Computed values

hydroxylated α-cristobalite SiO2(101) with 4.9 single silanols per nm², reaction O-GaMe2* + NH3 → O-GaMe(NH2)* + CH4 (co-reactant's ligand exchange; following O-H* + GaMe3 → O-GaMe2* + CH4; the grafted Ga is bonded to one O and one OH of the surface), 1.63 nm² cell / r²SCAN+rVV10 / zero-point vibrational energy (ZPVE) correction to the barrier height, measured from the adsorbed state: -0.09 eV / difference in zero-point energy between the transition state and the separated reactants: 0.01 eV / ΔZPE_ads before reaction: 0.10 eV / change in the reaction energy on including ZPE, for separated reactants going to separated products: 0.00 eV
otherwise hydrogen-covered silicon (001)-(2×1) surface with SB steps in the rebonded configuration, reaction SiHCl3(g) → SiCl3* + H* (dissociative adsorption) at two neighbouring rebonded atoms at a step's foot (bare Si and bare Si), 4.73 nm² cell / r²SCAN+rVV10 / zero-point vibrational energy (ZPVE) correction to the barrier height, measured from the adsorbed state: -0.04 eV / difference in zero-point energy between the transition state and the separated reactants: -0.04 eV / ΔZPE_ads before reaction: 0.00 eV / ZPE correction to the reaction energy, separated reactants → product: 0.01 eV
otherwise H-covered Ge(110), reaction SiHCl3(g) → SiCl3* + H* (dissociative adsorption) at two bonded surface atoms (bare Ge and bare Ge), 1.36 nm² cell / r²SCAN+rVV10 / zero-point vibrational energy (ZPVE) correction to the barrier height, measured from the adsorbed state: -0.04 eV / difference in zero-point energy between the transition state and the separated reactants: -0.03 eV / ΔZPE_ads before reaction: 0.01 eV / ZPE correction to the reaction energy, separated reactants → product: 0.01 eV
clean Si(001)-2×1, reaction SiH2Cl2(g) → SiHCl2* + H* (dissociative adsorption; SiHCl2 goes to the C atom and H to the Si atom) at the two atoms of one dimer (bare Si and bare C), 2.36 nm² cell / r²SCAN+rVV10 / zero-point vibrational energy (ZPVE) correction to the barrier height, measured from the adsorbed state: -0.02 eV / difference in zero-point energy between the transition state and the separated reactants: 0.00 eV / ΔZPE_ads before reaction: 0.01 eV / ZPE correction to the reaction energy, separated reactants → product: 0.03 eV
H-terminated Si0.5Ge0.5(100)-(2×1) with one H per dimer atom, etch step (*Si)2(*SiH)Ge(OH) + H2O(g) → (*Si)(*SiH)Ge(OH)2 + *SiH (H2O breaking the Ge-Si back bond), at the Ge that starts bonded to O at 1.81, Si at 2.40, Si at 2.42 and Si at 2.46 Å, whose 2.42 Å bond breaks, 1.22 nm² cell / r²SCAN+rVV10 (remark: one random arrangement of the alloy) / ZPE correction to E_a (adsorbed state → TS): -0.11 eV / zero-point correction to the barrier measured from the separated reactants: -0.04 eV / ZPE correction to E_ads (before reaction): 0.07 eV / zero-point energy correction to the reaction energy relative to the separated reactants: 0.01 eV